{"formula": "Cs2AgFeF6", "sg": "#164", "xc": "PBE+U", "formation energy per atom [eV per atom]": -2.6}
{"formula": "MnAl4", "sg": "Im-3m", "case": "on the lattice of MnGa4", "xc": "DFT (PBEsol)", "total magnetic moment per atom [Bohr magnetons per atom]": 0.0}